Simulation summary

Q: What does HSE06 hybrid DFT give for Y on Hf's site next to interstitial F in monoclinic HfO2 (P21/c) (remark: Y_Hf–F_i can rearrange into a lower defect; F_i can rearrange into a lower defect)?
A: The Eb (Y_Hf¹⁻ + F_i¹⁻ ⇌ (Y_Hf-F_i)²⁻, energy cost of separating the pair) is 0.24 eV.